Computed values

| Crystal | Symmetry | Theory | Result |
|---|---|---|---|
| ScPb | Fm3̄m | r²SCAN+rVV10 | theoretical density 7.95 g/cm3; energy relative to competing phases 216 meV/atom; cohesion energy 3.98 eV per atom; Fermi-level density of states 0.88 per eV per atom |
| HfSnO₃ | R3̄ | vdW-DF-cx | theoretical density 6.75 g/cm3; energy relative to competing phases 127 meV/atom |